Simulation summary

With HSE06-D3(BJ)//r2SCAN+rVV10, we obtain for the reaction O-H* + InMe3 → O-InMe2* + CH4 (InMe3 = trimethylindium) at a full inhibitor layer of (dimethylamino)trimethylsilane (bound by SiMe3(NMe2) + H* → SiC3H9* + C2H7N; 2.8 per nm²), less one molecule per cell, on a-SiO$_2$ (4.1 OH/nm²) (surface cell area 1.45 nm²) (remark: not checked against measurements; one patch of a glass that a learned potential made; the slab has a lower form) an E$_{TS}$ − E(separated reactants) of 0.09 eV, an activation barrier from the adsorbed state of 0.81 eV, an inhibitor-induced shift in transition-state energy (inhibited minus uninhibited surface, each at its best site) of 0.66 eV, a reaction energy to the adsorbed products, relative to the separated reactants of -1.65 eV and a reaction energy including product desorption, relative to the separated reactants of -1.43 eV. With optB88-vdW//r2SCAN+rVV10, we obtain for the reaction Hf(NEtMe)4 → Hf(NEtMe)3* + NEtMe* (Hf(NEtMe)4 = tetrakis(ethylmethylamido)hafnium) at a full inhibitor layer of (dimethylamino)trimethylsilane (bound by SiMe3(NMe2) → SiC5H14N* + ½ H2; 1.9 per nm²) on clean Ru(0001) (surface cell area 1.57 nm²) (remark: not checked against measurements; from a constrained structure, not a true saddle; the inhibitors move aside, over an unknown barrier) an E$_{TS}$ − E(separated reactants) of 1.54 eV, an activation barrier from the adsorbed state of 2.42 eV and an inhibitor-induced shift in transition-state energy (inhibited minus uninhibited surface, each at its best site) of 3.85 eV. With r2SCAN+rVV10, we obtain for the reaction HfI4 → HfI3* + I* on amorphous Si$_3$N$_4$ film surface with NH$_2$ and NH site densities of 4.3 and 4.3 nm⁻², respectively (surface cell area 1.16 nm²) (remark: this method missed its lab check on barriers; its edge-sharing tetrahedra may be unusually reactive; one patch of a glass that a learned potential made; the saddle may be that of another motion; the slab has a lower form) an E$_{TS}$ − E(separated reactants) of -0.50 eV. With HSE06-D3(BJ)//r2SCAN+rVV10, we obtain for the reaction O-H* + HfCp(NMe2)3 → O-Hf(C5H5)(NMe2)2* + HNMe2 (HfCp(NMe2)3 = (cyclopentadienyl)tris(dimethylamido)hafnium) at a full inhibitor layer of 3-hexyne (bound by hexyne + H* → C6H11*; 2.5 per nm²), less one molecule per cell, on a-HfO$_2$ (6.7 OH/nm²) (surface cell area 1.19 nm²) (remark: not checked against measurements; one patch of a glass that a learned potential made) an E$_{TS}$ − E(separated reactants) of -0.45 eV, an activation barrier from the adsorbed state of 0.78 eV and an inhibitor-induced shift in transition-state energy (inhibited minus uninhibited surface, each at its best site) of 1.30 eV. With r2SCAN+rVV10, we obtain for the reaction [C2H6N]* + HfCl4 → Cl* + [C2H6N]HfCl3 at a full inhibitor layer of bis(dimethylamino)dimethylsilane (bound by SiMe2(NMe2)2 → SiC4H12N* + C2H6N*; 1.3 per nm²) on bare W(110) (1.48 nm² cell) (remark: not checked against measurements) an E$_{TS}$ − E(separated reactants) of 0.09 eV, an activation barrier from the adsorbed state of 0.54 eV, a reaction energy to the adsorbed products, relative to the separated reactants of -0.51 eV and a reaction energy including product desorption, relative to the separated reactants of 0.11 eV. Calculations on the reaction O-H* + MoCl5 → O-MoCl4* + HCl at a full inhibitor layer of acetic acid (bound by AcOH + OH* → C2H3O2* + H2O; 5.4 per nm²), less one molecule per cell, on a-Al$_2$O$_3$ (7.2 OH/nm²) (surface cell area 1.11 nm²) with rev-vdW-DF2//r2SCAN+rVV10 (remark: not checked against measurements; a surface atom is drawn up, over an unknown barrier; one patch of a glass that a learned potential made; the reference layer relaxed to a lower form; the slab has a lower form; the top may be a constrained point on the way into the layer) yield an E$_{TS}$ − E(separated reactants) of 1.41 eV and an inhibitor-induced shift in transition-state energy (inhibited minus uninhibited surface, each at its best site) of 2.42 eV.